[r²SCAN] Sr₂Rh₂Cu₃ intermetallic in C2/m: avg. Bader charge (Sr) = 1.31 e, avg. Bader charge (Rh) = -0.91 e, avg. Bader charge (Cu) = -0.26 e
[r²SCAN] protactinium vanadium oxide PaVO₅ in C2/c: mean atoms-in-molecules (AIM) basin volume for Pa = 16.2 Å3, mean atoms-in-molecules (AIM) basin volume for V = 7.7 Å3, mean atoms-in-molecules (AIM) basin volume for O = 18.9 Å3
[r²SCAN] Ba₄AuGa intermetallic in C2/c: resistivity–mean free path product along the worst axis = 64.4 ×10⁻¹⁶ Ω m², current spin polarisation P = -1 %
[r²SCAN+rVV10] cesium plutonium chloride CsPuCl₆ in P3̄1c: abs(m_spin) on Pu (SOC) = 2.94 μ_B
[r²SCAN] NiCu₅In₂ intermetallic in P4/mmm: avg. Bader charge (Ni) = -0.22 e, avg. Bader charge (Cu) = -0.11 e, avg. Bader charge (In) = 0.39 e
[r²SCAN] Zr₂Mn₂Si₂C in C2/m: largest local spin moment inside an integration sphere = 1.64 μ_B
[r²SCAN] Ti₃WRu₂ intermetallic in P4/mmm: atomic volume = 14.9 Å3/atom
[r²SCAN+rVV10] barium manganese tin selenide BaMnSn₂Se₄ in Cmcm: Pugh ratio (K/G) = 3.12, vl = 3.52 km/s, vt = 1.67 km/s, mean sound speed = 1.88 km/s, Debye temp. = 183 K, minimum lattice contribution to the thermal conductivity = 0.41 W/m·K
[r²SCAN] lanthanum yttrium nitride LaY₃N₄ in P2/c: 2p orbital population per N atom (occupied states) = 4.1, occupied N 2p band center relative to the valence band maximum = -1.48 eV
[r²SCAN] ScNiRuAl intermetallic in Pmmm: avg. Bader charge (Sc) = 1.49 e, avg. Bader charge (Ni) = -1.11 e, avg. Bader charge (Ru) = -1.89 e, avg. Bader charge (Al) = 1.50 e
[r²SCAN] YTiAu₄ intermetallic in P4/mmm: DOS at EF = 0.38 per eV per atom
[r²SCAN+rVV10] C₁₀H₅F₄MnO₂ in P1̄: elastic constant C24 = 2.1 GPa, elastic constant C25 = -0.1 GPa, elastic constant C26 = 0.0 GPa, elastic constant C34 = 1.6 GPa, elastic constant C35 = -0.5 GPa, elastic constant C36 = -0.7 GPa